{"compound": "(101) surface of α-cristobalite SiO₂ with 4.9 Q³ silanols/nm²", "system": "band of the Si-O stretch of O bonded to Hf and Si (mixed with the Hf-O stretch of O bonded to Hf and Si; one mode per cell) at the reacting site before the step Hf-O-H* + Ti(OMe)4 → Hf-O-Ti(OMe)3* + MeOH (earlier: HfCl4 binds at O-H and loses Cl as HCl, then H2O replaces the grafted group's Cl with OH, releasing HCl (three times)), lateral cell size 1.6 nm²", "method": "r2SCAN+rVV10", "remark": "not checked against measurements", "per-cell infrared absorption intensity for light polarized normal to the surface [km/mol]": 370}
{"compound": "hydroxylated monoclinic HfO₂(1̄11) with terminal and bridging OH densities of 2.3 and 2.3 nm⁻² respectively", "system": "band of the antisymmetric C-H stretch of CH3 bonded to Al (2 modes per cell) at the reacting site after the step O-H* + AlMe3 → O-AlMe2* + CH4, lateral cell size 1.3 nm²", "method": "rev-vdW-DF2", "remark": "such values missed their lab check in r2SCAN+rVV10; the product may have lower forms", "intensity-weighted band center in the harmonic approximation [cm-1]": 2986}